Task: estimate the r2SCAN+rVV10 with HSE06 band edges result for F-43m CdTe(110) on P-4m2 CdZnTe2(100) [zincblende (110)] (remark: not checked against measurements).
Answer: valence band offset of CdTe with respect to CdZnTe2 -0.07 eV and conduction band offset of CdTe with respect to CdZnTe2 -0.31 eV

Task: estimate the r2SCAN+rVV10 with HSE06 band edges result for InGaSb2(100) [zincblende (110)] deposited on HgCdTe2(001) [zincblende (100)].
Answer: valence band offset of InGaSb2 with respect to HgCdTe2 0.63 eV and conduction band offset of InGaSb2 with respect to HgCdTe2 0.31 eV